rVV10 predicts that fcc Ar (Fm-3m) has a volume of 33.7 Å³ per atom.

LMBJ gives PbMn2F6 (P-31m, No. 162) a largest spin moment on one atom of 4.680 μB.

DFT-PBEsol predicts that Ba2PtNiO6 (Fm-3m, No. 225) (remark: doubtful) has a density of states within about 0.2 eV of the Fermi level of 0.773 states/eV per atom and a largest spin moment on one atom of 1.657 μB.

DFT-PBEsol gives IrIn2 (Fddd) (-2.25% uniaxial strain along [100]) a theoretical band gap of 0.00 eV.

rSCAN predicts that Ne (neon) (Im-3m, No. 229) has a theoretical band gap of 13.18 eV. Measurements on Ne (solid) find a band gap of 21.7 eV (direct).

DFT-r2SCAN gives ScMnSe3 (Pnma, No. 62) a formation energy of -1.29 eV per atom.

MGGAC gives MoFe3B4 (Pm, No. 6) a magnetic moment of 0.88 μB per atom.

DFT-PBEsol gives PbZnTe2 (R-3m) a volume of 27.4 Å³ per atom.

DFT-PBEsol gives CaAu2Sn7 (I4/mmm, No. 139) (uniaxially strained by +2.25% along [001], zero transverse strain) a density of states within about 0.2 eV of the Fermi level of 0.487 states/eV per atom and a uniaxial stress, positive in tension of 1.422 GPa.

SevenNet-l3i5 (machine-learned potential) predicts that PtNi7 (P-6m2, No. 187) (+2.4% (0001) biaxial strain, out-of-plane dimension fixed) has an energy relative to the unstrained cell of 17.80 meV/atom and a mean in-plane stress, positive in tension of 9.575 GPa.

DFT-HSE06 predicts that RuIn3 (P4_2/mnm, No. 136) (+1.5% (110) biaxial strain, out-of-plane dimension fixed) has a theoretical smallest direct gap of 1.038 eV, an energy relative to the unstrained cell of 5.783 meV/atom and a mean in-plane stress, positive in tension of 3.192 GPa.

optB88-vdW gives TiMoReS6 (Cm) a density of states within about 0.2 eV of the Fermi level of 0.184 states/eV per atom.

DFT-PBEsol gives CuAlTe2 (copper aluminium ditelluride) (I-42d, No. 122) ((001) biaxial strain, ε = +3%) a hole mass (harmonic mean over directions) of 0.223 m_e, an energy relative to the unstrained cell of 9.732 meV/atom and a mean in-plane stress, positive in tension of 1.903 GPa.

DFT-r2SCAN predicts that Hg4Se3Te (R3m, No. 160) ((0001) biaxial strain, ε = +1%) has a volume of 31.5 Å³ per atom.

Stillinger-Weber (force field) gives Zn3STe2 (P3m1, No. 156) (under uniaxial strain of +0.5% in the [1-100] direction) a volume of 25.5 Å³ per atom.

r2SCAN-L predicts that HfVMo2N4 (P3m1, No. 156) has a theoretical band gap of 0.00 eV.

DFT-HSE06 gives WAlO4 (C2/m, No. 12) ((001) biaxial strain, ε = -1.2%) a longest distance from Al to its first shell of neighbours of 1.906 Å and a strain normal to the (001) plane of 1.173 %.

optB88-vdW gives BaPdGa6 (P4/mmm) (remark: doubtful) a density of states within about 0.2 eV of the Fermi level of 0.366 states/eV per atom.

PBEsol+DMFT predicts that Y3FeIn5 (P-62m) (remark: not the ground state) has a largest lasting moment of a d shell in the paramagnet of 2.010 μB and a largest instantaneous moment of a d shell of 2.378 μB.

DFT-r2SCAN predicts that Ti5VC6 (C2/m, No. 12) has a reflectance at 589 nm of 48.11 %, a refractive index at 589 nm of 4.152, an extinction coefficient at 589 nm of 2.337, a refractive index at 193 nm of 1.703 and an extinction coefficient at 193 nm of 2.388.

DFT-r2SCAN gives Y3Ru2Pb (P4/mmm) a theoretical band gap of 0.00 eV.

DFT-PBEsol predicts that VFeCoPd (Pmmm, No. 47) (remark: doubtful) has a magnetic moment of 0.46 μB per atom.

SOGGA11 predicts that Sb2S3 (antimony(III) sulfide) (P2_1/m, No. 11) has a hole mass (harmonic mean over directions) of 0.248 m_e and a median energy of the optical transitions of 2.797 eV.

DFT-PBEsol predicts that La2Pd4Pt2Al (C2/m, No. 12) (uniaxially strained by +3.6% along [001], zero transverse strain) has a density of states within about 0.2 eV of the Fermi level of 0.384 states/eV per atom, an energy relative to the unstrained cell of 12.83 meV/atom and a uniaxial stress, positive in tension of 5.969 GPa.

DFT-r2SCAN gives TaNiSi3 (Cmmm, No. 65) (using the HfNiSi3 cell parameters) a mean distance to the nearest neighbour of 2.279 Å and a mean distance from the Ta site to its 14 nearest neighbours of 2.961 Å.

DFT-HSE06 predicts that Sr6N2BiP (Fm-3m) has a theoretical band gap of 1.14 eV.

B3PW91 gives Ca4TeSF4 (Cmmm, No. 65) (uniaxially strained by +2.4% along [010], zero transverse strain) a theoretical band gap of 3.64 eV.

DFT-r2SCAN gives Ta2O5 (tantalum(V) oxide) (C2/m, No. 12) (under uniaxial strain of +1.2% in the [100] direction) a theoretical band gap of 3.62 eV. Experiment gives unstrained Ta2O5 (phase not stated) a band gap of 4.0 eV (approximate).

DFT-r2SCAN predicts that FeRhPt4 (Amm2, No. 38) (using the FeRhNi4 cell parameters) has a mean distance to the nearest neighbour of 2.499 Å and a mean distance from the Pt site to its 12 nearest neighbours of 2.529 Å.

DFT-r2SCAN gives LuZn2 (P6/mmm) a volume of 18.6 Å³ per atom.

HSE06+D3(BJ) gives C20H14P2O2 (P-1) a theoretical smallest direct gap of 2.039 eV.

PET-MAD-S 1.6 (machine-learned potential) predicts that NbVIr10 (C2/m, No. 12) has a volume of 14.4 Å³ per atom.